Task: estimate the r2SCAN+rVV10 result for monoclinic C₃H₅Cl₃MnN₂ [C2/c, #15] (remark: without LO-TO splitting).
Answer: highest phonon wavenumber at q = 0 (without LO–TO splitting) 3281 cm-1

Task: estimate the r2SCAN+U result for tetragonal MgMn₂O₄ [I4₁/a, #88] (remark: without LO-TO splitting).
Answer: highest phonon wavenumber at q = 0 (without LO–TO splitting) 651 cm-1

Task: estimate the r2SCAN+U result for monoclinic InVSbO₆ [C2/c, #15] (remark: without LO-TO splitting).
Answer: highest phonon wavenumber at q = 0 (without LO–TO splitting) 730 cm-1

Task: estimate the r2SCAN+U result for orthorhombic YWO₄ [Cmmm, #65] (remark: without LO-TO splitting).
Answer: highest phonon wavenumber at q = 0 (without LO–TO splitting) 828 cm-1

Q: What does r²SCAN give for rhombohedral Sr₂CuO₂Br [R3̄m, #166] (remark: without LO-TO splitting)?
A: The highest phonon wavenumber at q = 0 (without LO–TO splitting) is 646 cm-1.

Task: estimate the r2SCAN+U result for rhombohedral ScIn₂CrO₆ [R3, #146] (remark: without LO-TO splitting).
Answer: highest phonon wavenumber at q = 0 (without LO–TO splitting) 651 cm-1

Q: What does r2SCAN+U give for Ag2CoGaF7 [Imma] (remark: has imaginary modes; without LO-TO splitting)?
A: The highest phonon wavenumber at q = 0 (without LO–TO splitting) is 585 cm-1.

Task: estimate the r²SCAN result for rhombohedral La₆RhO₁₂ [R3̄, #148] (remark: without LO-TO splitting).
Answer: highest phonon wavenumber at q = 0 (without LO–TO splitting) 613 cm-1

Task: estimate the r2SCAN+rVV10 result for tetragonal CaBiSe₂F [P4/nmm, #129] (remark: without LO-TO splitting).
Answer: highest phonon wavenumber at q = 0 (without LO–TO splitting) 337 cm-1

Task: estimate the r²SCAN result for orthorhombic Dy₂Se₃ [Pnma, #62] (remark: without LO-TO splitting).
Answer: highest phonon wavenumber at q = 0 (without LO–TO splitting) 208 cm-1

Task: estimate the r2SCAN+U result for trigonal SrMnSeO₆ [P312, #149] (remark: without LO-TO splitting).
Answer: highest phonon wavenumber at q = 0 (without LO–TO splitting) 714 cm-1

Task: estimate the r²SCAN result for tetragonal Sc₄RuAl₃ [P4/mmm, #123] (remark: without LO-TO splitting).
Answer: highest phonon wavenumber at q = 0 (without LO–TO splitting) 323 cm-1

Task: estimate the r²SCAN result for tetragonal Ho₂Ge₂O₇ (remark: without LO-TO splitting).
Answer: highest phonon wavenumber at q = 0 (without LO–TO splitting) 892 cm-1

Q: What does r2SCAN+rVV10 give for orthorhombic Rb₂PrCl₅ [Pnma, #62] (remark: without LO-TO splitting)?
A: The highest phonon wavenumber at q = 0 (without LO–TO splitting) is 248 cm-1.

Task: estimate the r²SCAN result for Cu2Cr3TaS8 [R-3m] (remark: has imaginary modes; without LO-TO splitting).
Answer: highest phonon wavenumber at q = 0 (without LO–TO splitting) 412 cm-1

Q: What does r2SCAN+U give for orthorhombic AgMnVO₄ [Pnma, #62] (remark: without LO-TO splitting)?
A: The highest phonon wavenumber at q = 0 (without LO–TO splitting) is 866 cm-1.

Task: estimate the r2SCAN+U result for monoclinic NbWO₅ [C2/c, #15] (remark: has imaginary modes; without LO-TO splitting).
Answer: highest phonon wavenumber at q = 0 (without LO–TO splitting) 940 cm-1

Q: What does r2SCAN+U+rVV10 give for triclinic VCl₃ [P1̄, #2] (remark: without LO-TO splitting)?
A: The highest phonon wavenumber at q = 0 (without LO–TO splitting) is 366 cm-1.

Task: estimate the r2SCAN+rVV10 result for orthorhombic BaSn₂S₄ [Pnma, #62] (remark: has imaginary modes; without LO-TO splitting).
Answer: highest phonon wavenumber at q = 0 (without LO–TO splitting) 364 cm-1

Q: What does r2SCAN+rVV10 give for Ba5SrTe6 [C2/m] (remark: without LO-TO splitting)?
A: The highest phonon wavenumber at q = 0 (without LO–TO splitting) is 122 cm-1.

Task: estimate the r²SCAN result for triclinic Na₆Be₈O₁₁ [P1̄, #2] (remark: without LO-TO splitting).
Answer: highest phonon wavenumber at q = 0 (without LO–TO splitting) 1100 cm-1

Task: estimate the r²SCAN result for monoclinic NaMgBO₃ [C2/c, #15] (remark: without LO-TO splitting).
Answer: highest phonon wavenumber at q = 0 (without LO–TO splitting) 1267 cm-1

Q: What does r²SCAN give for orthorhombic SrHfO₃ [Imma, #74] (remark: has imaginary modes; without LO-TO splitting)?
A: The highest phonon wavenumber at q = 0 (without LO–TO splitting) is 822 cm-1.

Q: What does r²SCAN give for trigonal ordered Cs₁.₅Na₀.₅CrO₄ [P3̄m1, #164] (remark: without LO-TO splitting)?
A: The highest phonon wavenumber at q = 0 (without LO–TO splitting) is 971 cm-1.